an O vacancy with added S near the interface of orthorhombic Hf0.5Zr0.5O2(100) on amorphous SiO2, 0.3 Å into the orthorhombic Hf0.5Zr0.5O2 from interface 1 by HISS (remark: one site in one model; the defect moves or rebonds away from this site; includes a wider rearrangement of the stack; its depth differs with its charge; the same calculation in HSE06 missed its lab check) → transition level above valence band of orthorhombic Hf0.5Zr0.5O2 (+4/+2) 2.99 eV
O vacancy near the interface of orthorhombic Hf0.5Zr0.5O2(100) on amorphous Al2O3, 5.1 Å into the amorphous Al2O3 from interface 1, at a site bonded to 3 Al by TASK (remark: one site in one model; a metastable level in HSE06; a nearby site is lower; a lower state of another sort isn't counted; a lower structure may be missing; the same calculation in HSE06 missed its lab check) → transition level above valence band of orthorhombic Hf0.5Zr0.5O2 (+2/+1) 4.86 eV